Task: estimate the rev-vdW-DF2 result for the band of the bend of CH bonded to two C and two Ru (mixed with the bend of CH bonded to two C and Ru; the higher in wavenumber of 2 such; one mode per cell) at the reacting site after the step RuCp2 → Ru(C5H5)* + C5H5* on clean (0001) surface of ruthenium (1.0 nm² cell) (remark: not checked against measurements; the product may have lower forms).
Answer: per-cell infrared absorption intensity for light polarized normal to the surface 0.1 km/mol

Q: What does r²SCAN+rVV10 give for the band of the bend of OH bonded to Si (mixed with the Si-O stretch of OH bonded to Si; the higher in wavenumber of 2 such; 2 modes per cell) at the reacting site after the step Zn-O-H* + HfCl4 → Zn-O-HfCl3* + HCl (earlier: ZnMe2 binds at O-H and loses Me as CH4, then H2O replaces the grafted group's Me with OH, releasing CH4) on SiO2(101) (α-cristobalite, 4.9 single silanols/nm²) (1.6 nm² cell) (remark: not checked against measurements; the product may have lower forms)?
A: The per-cell infrared absorption intensity for light polarized normal to the surface is 7.1 km/mol.

Task: estimate the DFT (PBEsol) result for the band of the antisymmetric Ge-H stretch of GeH3 bonded to Si (mixed with the antisymmetric Ge-H stretch of GeH3 bonded to Ge; 2 modes per cell) at the reacting site after the step Ge2H6(g) → GeH3* + GeH3* (at the two atoms of one dimer (bare Si and bare Ge)) on Si (001) (2×1 phase, H-capped elsewhere) (2.4 nm² cell) (remark: not checked against measurements; the product may have lower forms).
Answer: per-cell infrared absorption intensity for light polarized normal to the surface 3.0 km/mol

Q: What does DFT (PBEsol) give for the band of the torsion of NH2 bonded to Hf (mixed with the wag of NH2 bonded to Hf; rock of NH2 bonded to Hf; one mode per cell) at the reacting site after the step N-Hf(NH2)(NEtMe)2* + NH3 → N-Hf(NH2)2(NEtMe)* + HNEtMe (earlier: Hf(NEtMe)4 binds at N-H and loses NEtMe as HNEtMe, then NH3 replaces the grafted group's NEtMe with NH2, releasing HNEtMe) on β-Si3N4(0001) with surface densities of 6.0 nm⁻² for NH2 and 6.0 nm⁻² for NH (1.5 nm² cell) (remark: not checked against measurements; the product may have lower forms; less sure, as it couples to atoms that were held)?
A: The per-cell infrared absorption intensity for light polarized normal to the surface is 0.4 km/mol.

Q: What does DFT (PBEsol) give for the band of the O-H stretch of hydrogen-bonded OH bonded to three Al (the higher in wavenumber of 2 such; one mode per cell) at the reacting site after the step O-H* + HfCl4 → O-HfCl3* + HCl on hydroxylated α-Al2O3(1-102) slab bearing 4.1 terminal and 4.1 bridged OH per square nanometer of surface (1.2 nm² cell) (remark: not checked against measurements; the product may have lower forms)?
A: The per-cell infrared absorption intensity for light polarized normal to the surface is 120 km/mol.

Task: estimate the rev-vdW-DF2 result for the band of the C-H stretch of CH3 bonded to Si (one mode per cell) at the reacting site after the step SiMe3Cl → SiMe3* + Cl* on bare monoclinic HfO2(-111) (1.3 nm² cell) (remark: not checked against measurements; the product may have lower forms).
Answer: per-cell infrared absorption intensity for light polarized normal to the surface 5.0 km/mol

Task: estimate the DFT (PBEsol) result for the band of the Ga-O stretch of OH bonded to Ga (the higher in wavenumber of 2 such; one mode per cell) at the reacting site before the step O-H* + WF6 → O-WF5* + HF on amorphous InGaZnO4 with 6.9 OH per nm² (1.2 nm² cell) (remark: not checked against measurements; one small patch, and a learned potential made the glass).
Answer: per-cell infrared absorption intensity for light polarized normal to the surface 23 km/mol

Q: What does rev-vdW-DF2 give for the band of the Si-H stretch of SiH bonded to three Mo (one mode per cell) at the reacting site before the step Cl* + SiH3* → SiH3Cl (earlier: SiH3Cl dissociates at its bond to Cl) on bare Mo(110) (1.1 nm² cell) (remark: not checked against measurements)?
A: The per-cell infrared absorption intensity for light polarized normal to the surface is 32 km/mol.